r2SCAN gives copper mercury lead sulfide (Cu2HgPbS4) in I-42m (-1% (001) biaxial strain) a lowest zone-center optical phonon frequency (negative if imaginary) of 44.92 cm-1.